crystal; case; method; calculated band gap in the photodiode [eV]
monoclinic lanthanum(III) phosphate; wavelength: 193, thickness: 1000, diameter: 30, bias: 2, gap: HSE06, bands: hse06; HSE06, with r2SCAN's spin-orbit correction; 7.46